[PBEsol] CdSeTeZn [Pmm2], 3:3 superlattice: volume = 28 Å³ per atom
[PBE+D3(BJ)] BiSbSeTe2, isolated sheet (remark: doubtful): ionization potential = 5.1 eV